{"compound": "transfer of one chlorine atom from SiCl4* to the surface, leaving SiCl3*, on Ni/Si-terminated NiSi(111) with Si preadsorbed at an areal density of 2.6 nm⁻²", "system": "1.16 nm² surface supercell", "method": "r2SCAN+rVV10//rev-vdW-DF2", "remark": "the same calculation in rev-vdW-DF2 missed its lab check on clean surfaces' barriers", "energy barrier for the surface reaction from the adsorbed initial state [eV]": 0.76, "saddle-point energy with respect to the gaseous reactant [eV]": 0.33}
{"compound": "NbSi2", "space_group": "P6222", "system": "Ge on the Si site", "method": "r2SCAN + defect scattering theory", "remark": "not checked against measurements", "orientationally averaged specific residual resistivity (dilute limit) [μΩ cm per at.%]": 0.972, "dρ_0,a/dc (c → 0) [μΩ cm per at.%]": 1.21, "dilute-limit defect resistivity per at.% for current along c [μΩ cm per at.%]": 0.497}
{"compound": "splitting of CH2CC* into co-products CH2* and C2* on the (111) face of molybdenum", "method": "harmonic transition-state theory on RPBE//rev-vdW-DF2", "log10 of the rate constant of the forward reaction in s⁻¹ at 200 °C": 3.6, "log10 of the rate constant of the forward reaction in s⁻¹ at 300 °C": 5.2, "log10 of the rate constant of the forward reaction in s⁻¹ at 400 °C": 6.4, "log10 of the reverse rate constant in s⁻¹ at 300 °C, per site at unit coverages": 3.9}
{"compound": "aqueous equilibrium [NbO(OH)4(H2O)]⁻ + C2H5NO2 ⇌ [NbO(C2H4NO2)(OH)3]⁻ + 2 H2O", "system": "ligand, in any protonation state: glycinate", "method": "PBE0-D3(BJ)/SMD//B3LYP-D4 with 12 explicit outer waters", "remark": "not checked against measurements, and ωB97M-V/SMD's mean absolute error on binding constants is 1.8 log units", "logarithm of the equilibrium constant (log_10 K) at 25 °C": 3.4}
{"compound": "low-cristobalite SiO2 (101) facet terminated by single silanols at 4.9/nm²", "system": "Si atom (in F2Si; bonded to 2 F, and to O and Si of the surface) of reacted SiF2 (turned into F2HOSi (with OH from the slab, on Si)), θ = 0.61 nm⁻²", "method": "r2SCAN+rVV10", "remark": "other products may be lower", "smallest bonded Si–F distance [Å]": 1.58, "maximum Si–F bond length [Å]": 1.59, "d(Si–O_surf) [Å]": 1.62, "bond length from adsorbate Si to surface Si [Å]": 2.34, "vertical offset Δz from the highest non-H atom of the pre-adsorption surface [Å]": 0.5}
{"compound": "Ag", "space_group": "Fm-3m", "system": "Cu on Ag's site", "method": "r²SCAN", "relaxation volume V_rel calculated with a supercell of 216 lattice sites [Å3]": -5.6, "minimum interatomic distance between the defect atom and Ag [Å]": 2.86, "Bader charge on the Cu point-defect atom [e]": 0.12}
{"compound": "monoclinic (P21/c) Hf0.5Zr0.5O2 with Cd on 9.38% of the cation sites and compensating vacancies on 4.69% of the O sites", "system": "stress-free, one quasi-random Zr15Hf14Cd3O61 cell", "method": "GGA-PBEsol", "mean static k value at fixed strain": 19.7, "lowest principal static dielectric constant at constant strain": 17.2, "median principal value of the static relative permittivity tensor, constant strain": 20.3, "highest principal static relative permittivity at constant strain": 21.6}
{"compound": "wurtzite AlN alloyed with Sc at 41.7% of cation sites, where Sc-containing and Sc-free basal cation planes alternate", "system": "variable-cell relaxation to zero stress, Al28Sc20N48 supercell", "method": "r2SCAN+rVV10", "mean atomic charge of Sc from Bader analysis [e]": 1.87, "mean atomic charge of Al from Bader analysis [e]": 2.48, "mean atomic charge of N from Bader analysis [e]": -2.23}
{"compound": "amorphous phase of In-Ga-Zn-O with 1:2:1 cation stoichiometry", "system": "O atom (bonded to 1 In, 1 Ga and 1 Zn; 3.73 Å from the defect) at interstitial H (charge +1; as a hydroxyl; nearest metals Ga at 2.4 Å, Ga at 2.4 Å, Zn at 2.4 Å, Ga at 2.7 Å and Zn at 2.8 Å)", "method": "LAK on r2SCAN geometries", "remark": "such values missed their lab check; a learned potential made the glass", "¹⁷O quadrupolar coupling constant C_Q [MHz]": 5.21}
{"compound": "CH3CH(CH3)OH adsorbed on the Ir (111) facet", "method": "RPBE//rev-vdW-DF2", "remark": "the same calculation in rev-vdW-DF2 missed its lab check", "adsorbate binding energy (negative = attractive) [eV]": 0.03, "energy of formation from CH4(g), H2O(g) and H2(g) [eV]": 2.63}
{"compound": "anatase TiO2 with 1 La for Ti and 1 F for O in 8 formula units", "system": "lowest arrangement found, stress-free, space group Cm, the ideal anatase cell's axes a ≤ b", "method": "r2SCAN+rVV10", "remark": "not checked against measurements; functionals give different space groups; from finite fields, so perhaps 2-3% low", "ε∞ along a": 5.13, "clamped-ion permittivity along the b axis": 5.63, "ε∞ along c": 5.24}
{"compound": "reaction Ni(tmeda)Cl2* + Al* → Ni(tmeda)Cl* + AlCl* on Al/Ni-terminated NiAl(110)", "system": "tmeda: tetramethylethylenediamine", "method": "r2SCAN+rVV10//rev-vdW-DF2", "remark": "this method puts whole depositions too far uphill", "surface reaction energy ΔE, each adsorbate in its own cell [eV]": -1.90}